| compound | space group | case | functional | remark | result |
|---|---|---|---|---|---|
| N_O defect near the interface between amorphous HfO2 and the amorphous InGaZn4O7 beneath it | - | a-InGaZn4O7 side, 6.5 Å from interface 2, local coordination 1 Ga + 1 In + 2 Zn | HSE06 | one site in one model; one charge is only metastable; the glass itself may hold the carrier; includes a wider rearrangement of the stack; not converged with the cell's size; an unsure charge correction; this method missed its lab check; includes rebonding | ΔQ (+5/+4) 11.3 amu^½ Å |
| V_O containing one H in amorphous In_1Ga_1Mg_1O_x | - | avg. over sites | DD-PBE0 | a learned potential made the glass; not checked against measurements; leaves out levels buried in the valence band, so may be too shallow; some of its traps are shallow in r2SCAN, and may ionise in a larger cell | occupied Kohn–Sham defect level relative to the CBM, q = -1 -2.16 eV |
| Ta2C | P-3m1 | Pt on C's site | PBEsol on r2SCAN geometries | not checked against measurements | dissolution energy of Pt with bulk Pt and diamond as reference states 6.37 eV |
| monoclinic ZrO2 | P21/c | Se on O's site, on the O site with 3 Zr neighbours at a mean 2.09 Å, net spin 0 μB at charge +4 and 1 μB at charge +3, in a metastable form at charge +4 | HISS | it has rearranged away from the named sites; one charge is never the lowest (negative U) | ΔQ (+4/+3) 4.65 amu^½ Å; maximum displacement of any atom between the q = +4 and q = +3 geometries 0.47 Å |
| glassy In2O3 | - | O atom (bonded to 4 In; 3.65 Å from the defect) at interstitial H (charge -1; as H on metal; nearest metals In at 1.8 Å, In at 2.0 Å, In at 3.1 Å, In at 3.2 Å and In at 3.2 Å) | HSE06 on r2SCAN geometries | such values missed their lab check; a learned potential made the glass; usually not the lowest form at this charge | C_Q(¹⁷O) 2.62 MHz |
| Pca2₁ Hf0.5Zr0.5O2:N (3.12% anion-site substitution, 1.56% of O sites vacant for charge compensation) | - | on a (001) polar-phase template at 0% epitaxial strain, in its own energetically favored orientation, one Hf16Zr16O61N2 quasirandom configuration | r2SCAN+rVV10 | not checked against measurements | minimum pseudocubic lattice parameter 5.042 Å; median of the three pseudocubic lattice parameters 5.082 Å; longest pseudocubic axis 5.247 Å |
| dissociation of adsorbed Hf(NH3)I2 into adsorbed Hf(NH3)I and I on the Hf/N-terminated HfN(100) surface | - | - | r2SCAN+rVV10//rev-vdW-DF2 | this method puts whole depositions too far uphill | energy change of the surface reaction, each species adsorbed on its own 0.31 eV |
| O vacancy near the interface of SiO2 on 4H-SiC, polar (0001)/(000-1) faces | - | a-SiO2, 3.1 Å from interface 1 with the Si-terminated (0001) face of 4H-SiC | TASK | one site in one model; the same calculation in HSE06 missed its lab check | thermodynamic transition level ε(+2/0) relative to the 4H-SiC valence band maximum 0.07 eV |
| HfO2 | Pca21 | interstitial H next to interstitial O, charge -3, C1 symmetry, local vibrational mode: the 2nd highest of 4 | PBEsol at r2SCAN's lattice | - | vibrational wavenumber in the harmonic approximation using a cell with 96 sites and a single k point 1234 cm^-1 |
| amorphous InGaZnO_x (In/Ga/Zn molar ratio 10/1/1) | - | In atom (bonded to 6 O; 3.50 Å from the defect) at an O vacancy holding two H (charge +2; as one H on metal and a hydroxyl; the missing O was bonded to 2 Ga and 1 Zn; nearest metals Ga at 1.8 Å, Zn at 1.9 Å, Ga at 2.8 Å, Ga at 3.2 Å and In at 3.5 Å) | LAK on r2SCAN geometries | such values missed their lab check, which had only other elements; a learned potential made the glass | C_Q (e²qQ/h) of ¹¹⁵In 257 MHz |
| Si–N bond cleavage in Si(NH2)2(OH)-N(SiH3)2 (a silicon nitride cluster model) by HF2⁻ with NH4⁺ in aqueous solution | - | microsolvated by 3 additional H2O, c(preassociated etchant) = 1 mol/L, associative path | r2SCAN-D4/SMD//B3LYP-D4 | this method missed its lab check | free energy of the product complex with respect to the isolated reactants at 25 °C -62.8 kJ mol⁻¹ |
| Cl/Si(100)-(2×1) with Cl-Si-Si-Cl dimers | - | etch step Cl2(g) → Cl (held as an anion, near the surface but with no covalent bond to it) + Cl (on the site's own Si and its neighbour Si), with the surface's Si-Si (the named bond) parted (the first reaction of Cl2 near the Si-Si dimer bond of (*Si)2(*SiCl)SiCl; biaxially strained by -2%), lateral cell size: 1.14 nm² | r2SCAN+rVV10 | - | scissile Cl–Cl bond length in the transition-state geometry 2.13 Å |